Relaxed structures from a DFT study of Mn substituting for Si at the coincidence interface of B20 CoSi(001) with Ti-terminated TiN(111)

They can include metastable forms and reference structures, such as a clean host or a free molecule. Learned potentials proposed many of the starting structures, and made any amorphous part.

A periodic cell (Co72MnN45Si71Ti60, net moment 8.7 μB), relaxed in r2SCAN with the first 54 atoms held:
249
Lattice="8.7644 0 0 -4.3822 13.1466 0 -0.7296 0.1152 23.0593" pbc="T T T"
N 1.45 0.997 18.618
N 7.294 0.954 18.637
N 2.917 3.534 18.581
N 0.014 3.611 18.566
N 5.823 3.569 18.634
N -1.472 6.168 18.585
N 1.44 6.208 18.599
N 4.365 6.162 18.616
N 4.38 0.949 18.683
N -2.945 8.817 18.679
N -0.006 8.824 18.674
N 2.901 8.774 18.662
N -1.475 11.44 18.699
N -4.361 11.509 18.673
N 1.457 11.472 18.734
Ti 2.895 5.268 19.647
Ti -1.435 2.768 19.661
Ti -1.472 7.897 19.737
Ti 2.973 10.552 19.706
Ti 0.004 0.122 19.779
Ti 2.877 0.099 19.753
Ti 4.371 2.693 19.843
Ti 1.453 2.789 19.82
Ti 5.835 5.296 19.815
Ti -0.015 5.352 19.8
Ti 4.337 7.865 19.83
Ti -2.953 10.542 19.849
Ti 1.444 7.903 19.906
Ti -0.01 10.596 19.942
Ti 1.472 13.241 19.915
Co -0.924 4.048 21.729
Co 3.558 4.154 21.725
Si 2.731 1.835 21.796
Si -1.687 6.347 21.818
Si 2.69 6.474 21.803
Si 6.923 1.785 21.872
Co -0.784 8.612 21.863
Co 3.519 8.699 21.856
Co -0.718 12.825 21.891
Co 3.406 12.785 21.879
Si -1.666 10.73 22
Si 2.469 10.727 22.034
Si 1.313 4.169 22.196
Si -3.056 12.839 22.184
Si 5.69 4.057 22.405
Si -3.041 8.518 22.393
Co 0.435 1.923 22.494
Co 0.453 6.366 22.608
Co 4.849 6.366 22.59
Si 1.326 8.508 22.609
Co 4.795 1.92 22.721
Co -3.926 10.729 22.677
Si 1.307 12.811 22.71
Co 0.402 10.696 22.89
Co -1.05 5.255 0.841
Co 3.331 5.258 0.804
Co 3.288 0.833 0.853
Co 7.749 0.879 0.948
Si -0.143 3.1 0.879
Si 4.184 3.124 0.884
Si -0.155 7.498 0.941
Si 4.237 7.514 0.928
Co -1.078 9.617 0.971
Co 3.348 9.647 1.016
Si -0.194 11.885 1.047
Si 4.24 11.868 1.02
Si 1.195 0.912 1.709
Si 1.209 5.286 1.667
Si 5.573 5.286 1.672
Si 5.568 0.92 1.783
Co 2.075 3.035 1.752
Co 6.473 3.048 1.78
Co -2.3 7.421 1.792
Co 2.09 7.432 1.811
Si -3.189 9.68 1.778
Si 1.201 9.668 1.863
Co -2.308 11.811 1.871
Co 2.085 11.827 1.911
Co -0.112 3.975 3.03
Co 4.253 3.971 3.031
Si 3.37 1.737 3.124
Si 7.775 1.743 3.146
Si -0.989 6.102 3.099
Si 3.397 6.106 3.09
Co -0.134 8.338 3.106
Co 4.27 8.346 3.103
Co -0.137 12.757 3.134
Co 4.275 12.755 3.137
Si -0.998 10.496 3.196
Si 3.405 10.508 3.208
Si 2.017 3.921 3.901
Si 6.401 3.922 3.905
Co 1.154 1.778 4.002
Co 5.524 1.777 4.005
Co 1.149 6.161 3.964
Co 5.53 6.157 3.959
Si -2.353 8.301 3.958
Si 2.029 8.302 3.964
Co -3.227 10.546 4.049
Si -2.371 12.691 4
Si 2.017 12.692 4.013
Co 1.146 10.551 4.058
Co -1.042 5.237 5.235
Co 3.337 5.244 5.227
Co 3.332 0.856 5.301
Co 7.73 0.861 5.301
Si -0.176 3.098 5.291
Si 4.199 3.097 5.282
Si -0.171 7.48 5.321
Si 4.223 7.487 5.313
Co -1.037 9.63 5.319
Co 3.338 9.625 5.322
Si -0.169 11.866 5.389
Si 4.216 11.862 5.385
Si 1.193 5.29 6.085
Si 5.593 5.282 6.08
Si 1.186 0.912 6.179
Si 5.589 0.9 6.161
Co 2.055 3.037 6.158
Co 6.467 3.039 6.159
Co -2.308 7.433 6.18
Co 2.059 7.441 6.191
Si -3.168 9.67 6.175
Si 1.211 9.689 6.19
Co -2.312 11.814 6.276
Co 2.083 11.811 6.27
Co -0.119 3.99 7.408
Co 4.283 3.965 7.386
Si 3.401 6.119 7.423
Si 3.373 1.721 7.508
Si -1 6.107 7.508
Co -0.084 8.353 7.481
Co 4.284 8.36 7.47
Co -0.078 12.736 7.524
Co 4.28 12.748 7.528
Si 7.767 1.739 7.589
Si -0.966 10.491 7.596
Si 3.415 10.518 7.646
Si 1.986 3.896 8.25
Si 6.438 3.924 8.283
Co 5.537 6.134 8.285
Co 1.104 6.173 8.326
Co 5.556 1.779 8.35
Si -2.326 8.248 8.36
Si 2.033 8.275 8.353
Co -3.188 10.473 8.426
Si -2.415 12.647 8.438
Co 1.084 1.817 8.457
Co 1.158 10.533 8.463
Si 2.098 12.688 8.454
Co 3.318 5.212 9.453
Co 3.312 0.855 9.609
Si 4.222 3.107 9.645
Co -0.997 5.184 9.675
Co -0.987 9.519 9.723
Co 3.37 9.49 9.709
Si 4.25 7.387 9.76
Co 7.681 0.962 9.894
Si -0.155 11.865 9.907
Si -0.116 7.384 10.012
Mn 4.24 11.811 10.092
Si -0.131 3.103 10.284
Si 5.378 5.188 10.339
Si 1.268 5.166 10.367
Si 5.397 1.001 10.499
Co 2.201 3.069 10.466
Co 6.311 3.139 10.489
Co -2.329 7.216 10.508
Co 2.133 7.278 10.508
Si -3.164 9.481 10.546
Si 1.256 0.887 10.571
Si 1.243 9.563 10.551
Co -2.194 11.714 10.633
Co 1.914 11.87 10.652
Ti 2.911 5.337 12.429
Ti 2.911 0.087 12.516
Ti 4.385 2.694 12.457
Ti -0.036 5.385 12.499
Ti 4.362 8.022 12.457
Ti -1.508 8.058 12.533
Ti -0.022 10.632 12.536
Ti 1.415 2.688 12.609
Ti 7.302 2.681 12.608
Ti 1.439 8.027 12.633
Ti 2.897 10.581 12.572
Ti -4.401 13.179 12.586
Ti 5.888 5.377 12.664
Ti -2.948 10.663 12.715
Ti 1.491 13.168 12.698
N 4.378 4.459 13.639
N 2.923 1.831 13.68
N 5.827 1.831 13.735
N -1.446 4.43 13.697
N 1.446 4.489 13.667
N -0.031 7.11 13.689
N 2.913 7.103 13.688
N 5.822 7.155 13.704
N -1.481 9.764 13.741
N -0.017 12.362 13.727
N -0.015 1.794 13.752
N 4.354 9.719 13.757
N 1.444 9.76 13.781
N 2.926 12.312 13.799
N -2.924 12.398 13.78
Ti 1.461 0.957 14.945
Ti 4.365 0.967 14.948
Ti -0.02 3.598 14.929
Ti 2.934 3.6 14.861
Ti 5.824 3.57 14.899
Ti -1.471 6.217 14.907
Ti 1.455 6.21 14.872
Ti 4.353 6.211 14.877
Ti -2.94 8.844 14.946
Ti 2.916 8.837 14.944
Ti -0.029 8.857 14.943
Ti 7.304 0.946 14.965
Ti -1.446 11.485 14.964
Ti 1.438 11.456 14.966
Ti 4.358 11.481 14.994
N 2.913 5.339 16.129
N 5.825 5.343 16.148
N -0.009 5.351 16.148
N 1.465 2.716 16.158
N 4.37 2.707 16.154
N 7.288 2.71 16.165
N -1.477 7.965 16.185
N 1.441 7.97 16.186
N 4.367 7.96 16.177
N -2.926 10.59 16.223
N -0.014 10.588 16.229
N 2.906 10.578 16.217
N -4.387 13.223 16.207
N -1.456 13.217 16.204
N 1.44 13.214 16.217
Ti 0.007 1.828 17.41
Ti 2.915 1.833 17.419
Ti 5.825 1.818 17.422
Ti 1.441 4.448 17.357
Ti 4.392 4.444 17.401
Ti -1.482 4.473 17.406
Ti -0.004 7.085 17.418
Ti 2.904 7.091 17.418
Ti 5.817 7.079 17.425
Ti -2.932 12.327 17.433
Ti -1.467 9.724 17.485
Ti 1.435 9.719 17.486
Ti 4.373 9.709 17.469
Ti 0.005 12.33 17.507
Ti 2.904 12.357 17.474

A periodic cell (Co72MnN45Si71Ti60, net moment 8.3 μB), relaxed in r2SCAN with the first 54 atoms held:
249
Lattice="8.7644 0 0 -4.3822 13.1466 0 -0.7296 0.1152 23.0593" pbc="T T T"
N 1.45 0.997 18.618
N 7.294 0.954 18.637
N 2.917 3.534 18.581
N 0.014 3.611 18.566
N 5.823 3.569 18.634
N -1.472 6.168 18.585
N 1.44 6.208 18.599
N 4.365 6.162 18.616
N 4.38 0.949 18.683
N -2.945 8.817 18.679
N -0.006 8.824 18.674
N 2.901 8.774 18.662
N -1.475 11.44 18.699
N -4.361 11.509 18.673
N 1.457 11.472 18.734
Ti 2.895 5.268 19.647
Ti -1.435 2.768 19.661
Ti -1.472 7.897 19.737
Ti 2.973 10.552 19.706
Ti 0.004 0.122 19.779
Ti 2.877 0.099 19.753
Ti 4.371 2.693 19.843
Ti 1.453 2.789 19.82
Ti 5.835 5.296 19.815
Ti -0.015 5.352 19.8
Ti 4.337 7.865 19.83
Ti -2.953 10.542 19.849
Ti 1.444 7.903 19.906
Ti -0.01 10.596 19.942
Ti 1.472 13.241 19.915
Co -0.924 4.048 21.729
Co 3.558 4.154 21.725
Si 2.731 1.835 21.796
Si -1.687 6.347 21.818
Si 2.69 6.474 21.803
Si 6.923 1.785 21.872
Co -0.784 8.612 21.863
Co 3.519 8.699 21.856
Co -0.718 12.825 21.891
Co 3.406 12.785 21.879
Si -1.666 10.73 22
Si 2.469 10.727 22.034
Si 1.313 4.169 22.196
Si -3.056 12.839 22.184
Si 5.69 4.057 22.405
Si -3.041 8.518 22.393
Co 0.435 1.923 22.494
Co 0.453 6.366 22.608
Co 4.849 6.366 22.59
Si 1.326 8.508 22.609
Co 4.795 1.92 22.721
Co -3.926 10.729 22.677
Si 1.307 12.811 22.71
Co 0.402 10.696 22.89
Co -1.049 5.262 0.844
Co 3.325 5.262 0.805
Co 3.291 0.841 0.853
Co 7.751 0.88 0.947
Si -0.146 3.107 0.877
Si 4.185 3.128 0.881
Si -0.16 7.502 0.942
Si 4.239 7.519 0.926
Co -1.079 9.623 0.971
Co 3.347 9.652 1.017
Si -0.192 11.891 1.048
Si 4.24 11.873 1.018
Si 1.194 0.921 1.708
Si 1.204 5.293 1.67
Si 5.574 5.294 1.67
Si 5.565 0.929 1.782
Co 2.075 3.043 1.753
Co 6.471 3.058 1.782
Co -2.305 7.432 1.796
Co 2.09 7.438 1.808
Si -3.19 9.688 1.778
Si 1.201 9.675 1.864
Co -2.311 11.82 1.867
Co 2.086 11.836 1.91
Co -0.115 3.984 3.031
Co 4.249 3.984 3.027
Si 3.369 1.747 3.121
Si 7.776 1.753 3.142
Si -0.991 6.113 3.097
Si 3.395 6.117 3.091
Co -0.135 8.349 3.105
Co 4.267 8.358 3.102
Co -0.139 12.766 3.139
Co 4.276 12.764 3.135
Si -1.001 10.507 3.197
Si 3.405 10.52 3.208
Si 2.013 3.935 3.901
Si 6.401 3.938 3.905
Co 1.149 1.791 4.003
Co 5.525 1.794 3.999
Co 1.146 6.174 3.96
Co 5.527 6.175 3.962
Si -2.355 8.318 3.956
Si 2.028 8.315 3.966
Si -2.372 12.704 4
Si 2.016 12.708 4.01
Co -3.227 10.563 4.052
Co 1.144 10.565 4.057
Co -1.043 5.258 5.236
Co 3.332 5.26 5.229
Co 3.327 0.879 5.297
Co 7.728 0.872 5.303
Si -0.178 3.115 5.293
Si 4.198 3.116 5.277
Si -0.171 7.497 5.317
Si 4.219 7.507 5.314
Co -1.053 9.644 5.329
Co 3.347 9.647 5.322
Si -0.181 11.876 5.383
Si 4.224 11.888 5.395
Si 1.186 5.313 6.087
Si 5.593 5.303 6.079
Si 1.184 0.926 6.184
Si 5.586 0.929 6.151
Co 2.047 3.062 6.156
Co 6.463 3.056 6.159
Co -2.304 7.462 6.189
Co 2.053 7.461 6.182
Si -3.17 9.702 6.197
Si 1.206 9.698 6.174
Co -2.319 11.831 6.282
Co 2.083 11.834 6.281
Co -0.119 4.004 7.418
Co 4.283 3.99 7.377
Si 3.396 6.145 7.42
Si 3.372 1.764 7.494
Si -1.001 6.125 7.509
Co -0.106 8.39 7.471
Co 4.295 8.376 7.484
Co -0.082 12.767 7.495
Si 7.767 1.752 7.589
Si 3.425 10.52 7.601
Co -4.475 12.771 7.568
Si -0.986 10.539 7.661
Co 5.549 1.807 8.347
Si 1.988 3.931 8.251
Si 6.433 3.946 8.279
Co 1.103 6.202 8.322
Co 5.537 6.163 8.278
Si 2.031 8.295 8.35
Co 1.088 1.848 8.449
Si -2.335 8.282 8.367
Co 1.188 10.526 8.42
Si -2.335 12.682 8.447
Si 2.025 12.712 8.443
Co -3.239 10.545 8.497
Co 3.319 5.245 9.453
Co 3.305 0.984 9.621
Si 4.221 3.151 9.659
Co -1.004 5.202 9.667
Co -1.003 9.506 9.741
Co 3.365 9.559 9.714
Si 4.247 7.416 9.755
Co 7.733 0.89 9.859
Si -0.115 7.403 10.013
Mn -0.14 11.916 9.989
Si 4.248 11.77 10.109
Si -0.137 3.11 10.223
Si 5.381 5.206 10.335
Si 1.261 5.217 10.361
Si 5.424 0.995 10.484
Co 2.186 3.139 10.48
Co 6.319 3.143 10.482
Co -2.329 7.217 10.511
Co 2.138 7.321 10.499
Si 1.268 0.964 10.572
Si -3.16 9.44 10.569
Si 1.226 9.625 10.555
Co 2.121 11.853 10.635
Co -2.371 11.751 10.655
Ti 2.907 5.329 12.428
Ti 2.911 0.076 12.521
Ti 4.386 2.697 12.46
Ti -0.036 5.376 12.499
Ti 4.361 8.014 12.46
Ti -1.504 8.052 12.539
Ti -4.399 13.137 12.527
Ti 1.415 2.674 12.614
Ti 7.304 2.66 12.591
Ti 1.442 8.03 12.623
Ti -0.008 10.62 12.575
Ti 2.91 10.569 12.582
Ti 5.891 5.37 12.663
Ti -2.942 10.649 12.723
Ti 1.482 13.155 12.692
N 4.378 4.452 13.636
N -0.017 1.778 13.742
N 2.922 1.825 13.679
N 5.831 1.817 13.726
N -1.445 4.416 13.69
N 1.445 4.481 13.666
N -0.027 7.101 13.687
N 2.913 7.096 13.685
N 5.823 7.147 13.706
N -0.016 12.352 13.738
N 4.361 9.71 13.769
N -1.474 9.754 13.753
N 1.452 9.754 13.791
N 2.926 12.307 13.797
N -2.925 12.388 13.78
Ti 1.457 0.949 14.935
Ti 4.364 0.957 14.941
Ti -0.022 3.599 14.928
Ti 2.933 3.593 14.861
Ti 5.825 3.56 14.894
Ti -1.471 6.208 14.906
Ti 1.456 6.204 14.869
Ti 4.355 6.203 14.877
Ti -0.024 8.845 14.949
Ti 2.917 8.83 14.945
Ti 7.307 0.936 14.951
Ti -2.937 8.835 14.95
Ti -1.444 11.482 14.97
Ti 1.438 11.456 14.977
Ti 4.36 11.477 14.992
N -0.009 5.345 16.147
N 2.913 5.335 16.129
N 5.826 5.336 16.147
N 1.464 2.71 16.155
N 4.371 2.703 16.152
N 7.289 2.702 16.159
N -1.476 7.959 16.187
N 1.444 7.965 16.188
N 4.368 7.954 16.179
N -2.926 10.587 16.225
N -0.012 10.585 16.233
N 2.909 10.575 16.22
N -4.388 13.22 16.203
N -1.457 13.215 16.203
N 1.442 13.213 16.216
Ti 0.007 1.825 17.407
Ti 2.915 1.831 17.418
Ti 5.826 1.816 17.421
Ti 1.442 4.444 17.357
Ti 4.392 4.442 17.401
Ti -1.483 4.47 17.405
Ti -0.004 7.08 17.417
Ti 2.904 7.088 17.418
Ti 5.817 7.076 17.426
Ti -2.932 12.327 17.434
Ti -1.466 9.723 17.487
Ti 1.436 9.718 17.488
Ti 4.373 9.707 17.47
Ti 0.005 12.33 17.51
Ti 2.906 12.356 17.475

A periodic cell (Co72MnN45Si71Ti60, net moment 0.2 μB), relaxed in r2SCAN with the first 54 atoms held:
249
Lattice="8.7644 0 0 -4.3822 13.1466 0 -0.7296 0.1152 23.0593" pbc="T T T"
N 1.45 0.997 18.618
N 7.294 0.954 18.637
N 2.917 3.534 18.581
N 0.014 3.611 18.566
N 5.823 3.569 18.634
N -1.472 6.168 18.585
N 1.44 6.208 18.599
N 4.365 6.162 18.616
N 4.38 0.949 18.683
N -2.945 8.817 18.679
N -0.006 8.824 18.674
N 2.901 8.774 18.662
N -1.475 11.44 18.699
N -4.361 11.509 18.673
N 1.457 11.472 18.734
Ti 2.895 5.268 19.647
Ti -1.435 2.768 19.661
Ti -1.472 7.897 19.737
Ti 2.973 10.552 19.706
Ti 0.004 0.122 19.779
Ti 2.877 0.099 19.753
Ti 4.371 2.693 19.843
Ti 1.453 2.789 19.82
Ti 5.835 5.296 19.815
Ti -0.015 5.352 19.8
Ti 4.337 7.865 19.83
Ti -2.953 10.542 19.849
Ti 1.444 7.903 19.906
Ti -0.01 10.596 19.942
Ti 1.472 13.241 19.915
Co -0.924 4.048 21.729
Co 3.558 4.154 21.725
Si 2.731 1.835 21.796
Si -1.687 6.347 21.818
Si 2.69 6.474 21.803
Si 6.923 1.785 21.872
Co -0.784 8.612 21.863
Co 3.519 8.699 21.856
Co -0.718 12.825 21.891
Co 3.406 12.785 21.879
Si -1.666 10.73 22
Si 2.469 10.727 22.034
Si 1.313 4.169 22.196
Si -3.056 12.839 22.184
Si 5.69 4.057 22.405
Si -3.041 8.518 22.393
Co 0.435 1.923 22.494
Co 0.453 6.366 22.608
Co 4.849 6.366 22.59
Si 1.326 8.508 22.609
Co 4.795 1.92 22.721
Co -3.926 10.729 22.677
Si 1.307 12.811 22.71
Co 0.402 10.696 22.89
Co -1.053 5.265 0.843
Co 3.33 5.266 0.806
Co 3.285 0.841 0.853
Co 7.747 0.888 0.946
Si -0.146 3.11 0.879
Si 4.186 3.133 0.883
Si -0.157 7.505 0.944
Si 4.234 7.521 0.93
Co -1.083 9.623 0.972
Co 3.346 9.654 1.017
Si -0.194 11.891 1.045
Si 4.237 11.875 1.018
Si 1.192 0.928 1.706
Co 2.073 3.052 1.748
Si 1.208 5.301 1.671
Si 5.57 5.3 1.674
Si 5.567 0.933 1.781
Co 6.469 3.065 1.781
Co -2.307 7.432 1.799
Co 2.085 7.446 1.815
Si -3.193 9.692 1.78
Si 1.199 9.677 1.865
Co -2.31 11.824 1.867
Co 2.081 11.838 1.908
Co -0.117 3.996 3.03
Co 4.247 3.992 3.031
Si 3.368 1.76 3.119
Si 7.775 1.766 3.138
Si -0.992 6.122 3.105
Si 3.393 6.127 3.096
Co -0.141 8.355 3.109
Co 4.269 8.361 3.107
Co -0.145 12.777 3.127
Co 4.273 12.773 3.128
Si -1.006 10.511 3.195
Si 3.4 10.523 3.206
Si 2.012 3.948 3.902
Si 6.398 3.949 3.908
Co 1.151 1.809 3.994
Co 5.52 1.805 3.997
Co 1.141 6.184 3.968
Co 5.525 6.184 3.968
Si -2.36 8.325 3.968
Si 2.023 8.322 3.97
Co -3.233 10.571 4.048
Si -2.374 12.716 3.992
Si 2.011 12.715 4.001
Co 1.136 10.572 4.055
Co -1.049 5.271 5.246
Co 3.328 5.27 5.234
Co 3.327 0.896 5.292
Co 7.718 0.893 5.284
Si -0.184 3.127 5.289
Si 4.197 3.128 5.284
Si -0.177 7.512 5.335
Si 4.221 7.519 5.331
Co -1.052 9.656 5.326
Co 3.337 9.654 5.322
Si -0.181 11.896 5.377
Si 4.211 11.897 5.373
Si 5.583 0.934 6.148
Si 1.186 5.329 6.096
Si 5.588 5.317 6.091
Si 1.179 0.944 6.158
Co 2.043 3.063 6.174
Co 6.46 3.066 6.157
Co -2.315 7.482 6.211
Co 2.049 7.478 6.185
Si -3.179 9.723 6.195
Si 1.196 9.716 6.187
Co 2.069 11.847 6.246
Co -2.313 11.862 6.253
Co -0.114 4.011 7.414
Co 4.271 3.998 7.386
Si 3.392 6.162 7.434
Si 3.382 1.766 7.507
Si -1.004 6.147 7.523
Co -0.11 8.406 7.502
Co 4.286 8.401 7.495
Co -0.094 12.782 7.504
Co 4.261 12.806 7.498
Si 7.764 1.769 7.59
Si -1.001 10.542 7.611
Si 3.393 10.55 7.598
Co 5.559 1.798 8.35
Si 1.994 3.949 8.259
Si 6.428 3.953 8.278
Co 1.11 6.203 8.327
Co 5.534 6.173 8.284
Si 2.018 8.311 8.345
Si -2.344 8.322 8.413
Co -3.245 10.622 8.43
Co 1.13 10.591 8.448
Si -2.402 12.728 8.4
Si 2.066 12.732 8.406
Co 1.084 1.857 8.452
Co 3.331 5.256 9.469
Co 3.342 0.888 9.615
Si 4.23 3.136 9.647
Co -0.999 5.202 9.667
Co 3.297 9.595 9.691
Si 4.253 7.453 9.776
Co -0.951 9.598 9.753
Co 7.769 0.848 9.876
Si -0.116 7.423 9.989
Si -0.143 11.904 9.967
Si -0.126 3.102 10.251
Si 5.385 5.199 10.333
Si 4.267 11.655 10.281
Si 1.267 5.214 10.366
Si 5.462 1.02 10.492
Co 2.209 3.123 10.472
Co 6.333 3.154 10.479
Co -2.304 7.188 10.534
Co 2.136 7.321 10.5
Mn -3.221 9.435 10.54
Si 1.23 9.585 10.549
Si 1.297 0.959 10.578
Co -2.257 11.82 10.616
Co 2.01 11.883 10.608
Ti 4.389 2.679 12.45
Ti 2.906 5.314 12.434
Ti 2.917 0.078 12.527
Ti -0.038 5.363 12.5
Ti 4.353 7.985 12.511
Ti -0.018 10.619 12.534
Ti -4.386 13.14 12.538
Ti 7.308 2.65 12.597
Ti 1.417 2.67 12.618
Ti -1.492 8.035 12.56
Ti 1.444 8.018 12.631
Ti 2.924 10.563 12.555
Ti 5.891 5.356 12.668
Ti -2.943 10.642 12.67
Ti 1.489 13.152 12.694
N 4.378 4.442 13.64
N -0.012 1.777 13.747
N 2.926 1.82 13.683
N 5.832 1.81 13.731
N -1.444 4.41 13.696
N 1.446 4.476 13.67
N -0.023 7.091 13.692
N 2.909 7.085 13.694
N 5.826 7.136 13.717
N -1.477 9.753 13.741
N -0.012 12.347 13.729
N 4.364 9.704 13.761
N 1.452 9.752 13.78
N 2.932 12.303 13.787
N -2.919 12.377 13.772
Ti 1.458 0.948 14.94
Ti 4.368 0.955 14.948
Ti -0.019 3.593 14.93
Ti 2.935 3.585 14.862
Ti 5.825 3.552 14.894
Ti -1.472 6.203 14.914
Ti 1.457 6.201 14.874
Ti 4.356 6.196 14.889
Ti -2.932 8.836 14.947
Ti -0.022 8.843 14.945
Ti 7.312 0.934 14.961
Ti 2.915 8.831 14.952
Ti 1.441 11.443 14.96
Ti -1.443 11.472 14.958
Ti 4.363 11.465 14.979
N 2.913 5.329 16.133
N 1.466 2.706 16.158
N 4.372 2.698 16.155
N 7.29 2.699 16.162
N -0.008 5.341 16.151
N 5.827 5.332 16.151
N -1.474 7.959 16.187
N 1.444 7.964 16.189
N 4.369 7.954 16.18
N -2.924 10.585 16.22
N -0.012 10.583 16.226
N 2.91 10.575 16.215
N -4.386 13.213 16.202
N -1.456 13.209 16.2
N 1.443 13.207 16.213
Ti 0.007 1.824 17.41
Ti 2.915 1.828 17.419
Ti 5.826 1.813 17.422
Ti 1.443 4.441 17.358
Ti 4.392 4.44 17.402
Ti -1.482 4.468 17.405
Ti -0.003 7.081 17.418
Ti 2.904 7.089 17.422
Ti 5.817 7.077 17.427
Ti -2.932 12.325 17.431
Ti -1.466 9.722 17.485
Ti 1.435 9.716 17.484
Ti 4.373 9.707 17.47
Ti 0.006 12.328 17.507
Ti 2.906 12.354 17.472
